DFT results

At the r2SCAN+D3(BJ) level, the neutral V_Sc defect (next to 6 Se) in Sc2Sb4Se6Te3 (No. 1) (30-atom cell) shows a computed largest Eg near the Fermi energy of 0.355 eV and a computed energy of the lowest unoccupied state relative to the highest occupied state of 0.000 eV.

According to GFN1-xTB (tight binding), ordered Si0.75Ge0.25 (No. 156) has a mixing energy relative to Si and Ge in the P63/mmc structure of -66.48 meV atom⁻¹.

According to PBEsol, CoNiCdGe (No. 99) has a B0 of 153 GPa.

At the PET-MAD-S 1.6 (machine-learned potential) level, B3 AlAs shows a polycrystalline P-wave velocity of 5.740 km/s, an isotropic aggregate VS of 3.295 km/s and a Debye temperature from elastic constants of 383.6 K. When it is measured, the longitudinal speed of sound is 5.7 km/s (approximate, derived from GaAs/AlAs superlattice line frequencies with elastic model, along growth axis, Raman folded acoustic phonons) and the Debye temperature is 416 K (single crystal).

According to optB88-vdW, the N_O defect in low quartz (SiO2) (5.56% N) has a total magnetic moment per cell of 1 μB and a maximum site-projected spin moment of 0.540 μB.

At the PBEsol level, ordered Sn0.375Si0.625 (No. 215) shows a volume per atom of 25.0 Å^3/atom.

At the PBEsol level, a (11-20)-oriented InGaS3 surface (No. 161) (9.5 Å film) shows a valence band maximum below the vacuum level of 6.48 eV.

At the PBEsol level, InScAlN3 (No. 8) shows a directionally averaged hole effective mass (harmonic mean) of 0.684 m0.

At the optB86b-vdW level, ordered Sc0.5In0.5N (No. 141) (remark: doubtful: it includes the strain energy of another functional's geometry) shows an E_form of -0.96 eV/atom.

At the MEAM (force field) level, PdNi (No. 187) (remark: without LO-TO splitting) shows a highest optical phonon frequency at Γ of 230 1/cm.

At the PBEsol level, Ca3La3CdPb (No. 166) shows a computed Eg of 0.00 eV.

According to TPSS, a neutral Si vacancy (site 3 of 4) in GeSi2 (P-1) (24-atom cell, Ge-rich) (remark: doubtful: it includes the strain energy of another functional's geometry) has a ΔEf of 2.28 eV.